First-principles data

We ran optPBE-vdW on Ir$_{2}$NiAu$_{2}$ (space group R-3m, No. 166) and found that its heat of formation is 0.20 eV/atom.
We ran PET-OMat-S (machine-learned potential) on Ru$_{2}$GeAl (space group P4/mmm, No. 123) and found that its heat of formation is -0.45 eV/atom.
We ran SCAN+rVV10 on Ag4SiGeTe6 (space group Cm) (remark: doubtful: it includes the strain energy of another functional's geometry) and found that its heat of formation is -0.02 eV/atom.
When MgCu$_{2}$Se$_{2}$ (space group R-3m, No. 166) is calculated with DFT (r2SCAN), the heat of formation is -0.62 eV/atom.
When LiHf$_{2}$N$_{3}$ (space group P-3m1, No. 164) is calculated with DFT (PBEsol), the heat of formation is -1.68 eV/atom.
When ordered ZnAl$_{1.5}$In$_{0.5}$O$_{4}$ (space group R-3m, No. 166) is calculated with SevenNet-0 (machine-learned potential), the heat of formation is -2.33 eV/atom.
When Pt$_{5}$Ag$_{3}$ (space group R-3m, No. 166) is calculated with DFT (PBEsol), the heat of formation is -0.02 eV/atom.
When Pt5Ag4 (space group I4/mmm) is calculated with DFT (r2SCAN), the heat of formation is 0.00 eV/atom.
When Ni$_{3}$In$_{2}$Ge (space group P6/mmm, No. 191) is calculated with AM05, the heat of formation is -0.20 eV/atom.
When HfTa$_{3}$C$_{2}$N$_{2}$ (space group P3m1, No. 156) is calculated with SCAN (remark: doubtful: it includes the strain energy of another functional's geometry), the heat of formation is -0.73 eV/atom.
We ran r2SCAN+D3(BJ)-ATM on MgLi$_{2}$TiSe$_{4}$ (space group I-4, No. 82) (remark: doubtful: it includes the strain energy of another functional's geometry) and found that its heat of formation is -1.34 eV/atom.
We ran optB88-vdW on TiRu2PtAl2 (space group Cmmm) (remark: doubtful: it includes the strain energy of another functional's geometry) and found that its heat of formation is -0.87 eV/atom.
When Ba$_{2}$H$_{2}$BrI (space group P4mm, No. 99) is calculated with DFT (PBEsol), the heat of formation is -1.46 eV/atom.
We ran DFT (PBEsol) on Sc$_{3}$RhNi$_{2}$ (space group P4/mmm, No. 123) and found that its heat of formation is -0.66 eV/atom.
When Cd$_{4}$Mg$_{2}$STe$_{5}$ (space group P3m1, No. 156) is calculated with DFT-LDA, the heat of formation is -0.58 eV/atom.
We ran DFT (r2SCAN) on Nb$_{3}$Rh (space group Fm-3m, No. 225) and found that its heat of formation is -0.24 eV/atom.